Computed values

crystal & space group & case & theory & E_vac − E_VBM [eV] \\
\hline
InPbClI2 & Cmcm & 2D sheet, 3L & HSE06 & 5.75 \\
CaS2O6 & - & Sc substituting for Ca in a sheet, 1 in 4 & r2SCAN+D3(BJ) & 2.94 \\